Computed values

PET-OMat-S (machine-learned potential) run on Co3Ta3Ge2Si (space group P-6, hexagonal) finished: lowest Γ-point phonon frequency excluding acoustic modes (imaginary reported as negative) = 62.36 cm⁻¹
rev-vdW-DF2 run on ReTiS4 (space group P-6m2, hexagonal) finished: cell volume per atom = 18.2 Å^3/atom
optB88-vdW run on Ge2ZrHfO6 (space group Pmm2) finished: cell volume per atom = 14.1 Å^3/atom
PBE run on zinc-blende AlAs (space group F-43m), +1% biaxial strain in the (111) plane finished: E_strained − E_unstrained = 2.167 meV/atom, avg. in-plane stress (+ = tension) = 1.461 GPa